DFT results

Crystal, Space group, Functional, Incompressibility [GPa]
CsScSTe, R3m, PET-OMat-S (machine-learned potential), 36
Ca3Mg3Ge2O2, Fmm2, MACE-MPA-0 (machine-learned potential), 59